gaseous SiF3I by PBE0-D3(BJ) → molecular dipole 1.23 D, orbital energy of the HOMO -8.63 eV, calculated HOMO–LUMO gap 7.66 eV, zero-point vibrational energy (ZPVE) 27.1 kJ/mol, standard absolute molar entropy, 298 K 329 J/(mol K), harmonic wavenumber of the strongest infrared band 990 1/cm
gaseous Co(SiH2Cl)Cl by ωB97X-D3(BJ) → μ_tot 3.21 D
Al + Ir system (two neutral atoms in free space), lowest electronic state found, positive when Ir carries the partial positive charge by scalar-relativistic r2SCAN → μ(R = 0.6 Å) 1.24 D, μ(R = 0.7 Å) 0.75 D, μ(R = 0.8 Å) 0.93 D, μ(R = 0.9 Å) 1.60 D, μ(R = 1 Å) 2.58 D, μ(R = 1.1 Å) 4.49 D
gaseous Rh(hfac)(CO)2, hfac: hexafluoroacetylacetonate by PBE0-D3(BJ) → magnitude of the electric dipole moment, μ 0.53 D, E(HOMO) -7.58 eV, calculated HOMO-LUMO gap 4.64 eV, zero-point vibrational energy (ZPVE) 224.3 kJ/mol, S⦵ at 298 K 555 J/(mol K)
gaseous [LaEt3]2 by PBE0-D3(BJ) → molecular dipole 0.14 D, orbital energy of the HOMO -5.06 eV, calculated HOMO–LUMO gap 4.66 eV, zero-point vibrational energy (ZPVE) 988.8 kJ/mol, standard absolute molar entropy, 298 K 741 J/(mol K), harmonic wavenumber of the strongest infrared band 3054 1/cm
gaseous SiCl3OH by PBE0-D3(BJ) → magnitude of the electric dipole moment, μ 1.58 D, E(HOMO) -9.34 eV, calculated HOMO-LUMO gap 8.69 eV, zero-point vibrational energy (ZPVE) 51.9 kJ/mol, S⦵ at 298 K 352 J/(mol K)
Tc + Te system (two neutral atoms in free space), lowest electronic state found, positive when Te carries the partial positive charge by scalar-relativistic r2SCAN → μ(R = 0.8 Å) 2.65 D, μ(R = 0.9 Å) 1.81 D, μ(R = 1 Å) 1.59 D, μ(R = 1.1 Å) 1.31 D, μ(R = 1.2 Å) 0.86 D, μ(R = 1.3 Å) 1.90 D
gaseous GaEt3(OH2) by PBE0-D3(BJ) → molecular dipole 2.51 D, orbital energy of the HOMO -6.44 eV, calculated HOMO–LUMO gap 5.71 eV, zero-point vibrational energy (ZPVE) 574.5 kJ/mol, standard absolute molar entropy, 298 K 498 J/(mol K), harmonic wavenumber of the strongest infrared band 445 1/cm
gaseous Ba(iPr-amd)2, iPr-amd: N,N'-diisopropylacetamidinato by PBE0-D3(BJ) → molecular dipole 2.13 D, orbital energy of the HOMO -5.10 eV, calculated HOMO–LUMO gap 4.42 eV, zero-point vibrational energy (ZPVE) 1276.1 kJ/mol, standard absolute molar entropy, 298 K 751 J/(mol K), harmonic wavenumber of the strongest infrared band 1565 1/cm
Si + Sr system (two neutral atoms in free space), lowest electronic state found, positive when Sr carries the partial positive charge by scalar-relativistic r2SCAN → μ(R = 1.8 Å) 7.37 D, μ(R = 2 Å) 8.18 D, μ(R = 2.2 Å) 6.01 D, μ(R = 2.4 Å) 2.99 D, μ(R = 2.6 Å) 3.69 D
gaseous Si(NC4H8)(OMe)3, NC4H8: pyrrolidino by PBE0-D3(BJ) → molecular dipole 1.23 D, orbital energy of the HOMO -6.19 eV, calculated HOMO–LUMO gap 5.98 eV, zero-point vibrational energy (ZPVE) 654.0 kJ/mol, standard absolute molar entropy, 298 K 533 J/(mol K), harmonic wavenumber of the strongest infrared band 1154 1/cm
gaseous PCl by PBE0-D3(BJ) → molecular dipole 0.46 D, orbital energy of the HOMO -6.90 eV, calculated HOMO–LUMO gap 4.03 eV, zero-point vibrational energy (ZPVE) 3.3 kJ/mol, standard absolute molar entropy, 298 K 237 J/(mol K), harmonic wavenumber of the strongest infrared band 557 1/cm
V + Sr system (two neutral atoms in free space), lowest electronic state found, positive when Sr carries the partial positive charge by scalar-relativistic r2SCAN → μ(R = 1.2 Å) 0.12 D, μ(R = 1.3 Å) 0.16 D, μ(R = 1.4 Å) 0.46 D, μ(R = 1.5 Å) 0.86 D, μ(R = 1.6 Å) 3.47 D, μ(R = 1.8 Å) 3.38 D
gaseous WO(SiClF2)Cl3 by ωB97X-D3(BJ) → μ_tot 1.55 D
gaseous RuCp2 by ωB97X-D3(BJ) → μ_tot 0.00 D
gaseous ZnMe(NCO) by PBE0-D3(BJ) → molecular dipole 3.92 D, orbital energy of the HOMO -8.11 eV, calculated HOMO–LUMO gap 7.41 eV, zero-point vibrational energy (ZPVE) 128.1 kJ/mol, standard absolute molar entropy, 298 K 340 J/(mol K), harmonic wavenumber of the strongest infrared band 2379 1/cm